Simulation summary

## 4H-carborundum, interstitial molybdenum, 4H polytype, charge +3, spin 3/2, about C3v symmetry, nucleus: C with 4 Si at 1.76 to 1.89 Å, 4.02 Å from the atom with the most spin, mean of 3 alike
r²SCAN on HSE06 geometries results
remark: the ground state is unsure
Voronoi spin population of the atom: 0.026 electrons

## monoclinic hafnium(IV) oxide in P2₁/c, defect pair of an oxygen vacancy and a substitutional lutetium impurity at the hafnium site, charge 0, spin 1/2, on the O site with 3 Hf at a mean 2.08 Å, about C1 symmetry, nucleus: Lu with 6 O at 2.13 to 2.27 Å, part of the defect, 4.05 Å from the atom with the most spin
DD-PBE0 on HSE06 geometries results
Voronoi spin population of the atom: 0.155 electrons